Compound	Symmetry	Case	Method	Remark	Result
orthorhombic BaGaN	#63	neutral vacant nitrogen site (VN), N-rich limit	r²SCAN	-	formation energy 0.80 eV
cubic In₃TeS₃	#217	(100) face	r²SCAN	on (100), O next to In, H to S	dissociative chemisorption energy of H₂O with fragments on neighbouring sites at the r²SCAN level 0.12 eV
tetragonal Sc₃C₄	#128	fluorine in an interstitial position (Fᵢ)	r²SCAN	-	change in the cell's net magnetic moment due to a single fluorine interstitial 0.00 μB
trigonal Ta₂CTe₂	#164	-	vdW-DF-cx	-	magnetic moment per atom 0.00 μ_B/atom
orthorhombic Sm₃Pd₂Ge₃	#63	-	r²SCAN	-	D_calc 8.55 g cm⁻³; E_compound − E_competing phases 12 meV per atom; electronic density of states at the Fermi level N(EF) 0.32 per eV per atom
cubic TaZn₃	#221	(211) face	GGA-PBEsol	-	γ_surf 2.33 J/m2
monoclinic Ca₂Pd₂Sn	#15	-	r²SCAN	-	formation energy from the elements -0.82 eV per atom
orthorhombic Sc₃Rh₂In₃	#63	-	r²SCAN	-	B0 87 GPa